First-principles data

Ni6FeMn in P4/mmm, biaxially strained by -1.2% in the (001) plane | PBEsol | out-of-plane strain ε_⊥ for the (001) orientation 1.305 %
MnFeCo3Pd3 in P4mm, +0.8% biaxial strain in the (001) plane | PBE | out-of-plane strain ε_⊥ for the (001) orientation -1.160 %
Pb4AuRh in I422, biaxially strained by +2% in the (001) plane | PBE | out-of-plane strain ε_⊥ for the (001) orientation -1.672 %
RuTiSr2O6 in P4/mmm, biaxially strained by -1.5% in the (001) plane | PBEsol | out-of-plane strain ε_⊥ for the (001) orientation 0.925 %